Calculated properties

Q: What does DFT (r2SCAN) give for an O atom (bonded to 2 In and 2 Zn; 3.31 Å from the defect) at interstitial H (charge +1; as a hydroxyl; nearest metals Zn at 2.4 Å, In at 2.5 Å, Zn at 2.8 Å, Zn at 2.9 Å and Ga at 3.2 Å) in amorphous InGaZnO4 of low density (4.75 g/cm³) (remark: such values missed their lab check; a learned potential made the glass; includes a lasting rearrangement of the glass)?
A: The ¹⁷O C_Q is -2.79 MHz and the η (EFG) is 0.73.